Calculated properties

InAl3Sb2As2 [P3m1]; TASK; hole mass (harmonic mean over directions): 0.247 m_e
Sc2H2ClBr3 [P3m1]; rVV10; volume: 19 Å³/atom
Rb2Ag2SeTe [P-6m2], -1% biaxial strain in the (10-10) plane; r²SCAN; volume: 32 Å³/atom
Ta2O5 [Pmmn], -2% biaxial strain in the (001) plane; HSE; theoretical band gap: 4.2 eV [lab value: unstrained Ta2O5 (phase not stated): band gap 4.2 eV (300 K)]
InGaPSb [Pmm2], +1.5% uniaxial strain along [100]; SCAN0; theoretical smallest direct gap: 1.436 eV
SrCaLa4In2N2 [I4/mmm]; PET-MAD-S 1.6 (machine-learned potential); bulk modulus: 65 GPa
TiAl [P6_3/mmc]; HSE; density of states within about 0.2 eV of the Fermi level: 0.699 states/eV per atom; mean Fermi velocity: 4.592 10⁵ m/s
Mg2In3GaO8 [R-3m], -3.6% biaxial strain in the (11-20) plane, other dimensions held; r²SCAN; theoretical band gap: 3.1 eV
Pt5Zn [C2/m]; GGA-PBEsol; theoretical band gap: 0.0 eV
CaF2 [Fm-3m], started as Immm; MS-PBEl; theoretical band gap: 7.8 eV [lab value: band gap 12.0 eV (298 K)]
ZrGe2 [Fddd], on the lattice of TaGe2; r²SCAN (remark: without LO-TO splitting); highest zone-center phonon: 326 cm-1
ThSi2-type YSi2; HISS; theoretical band gap: 0.0 eV [lab value: YSi2 (phase not stated): band gap 0 eV (metallic, no gap)]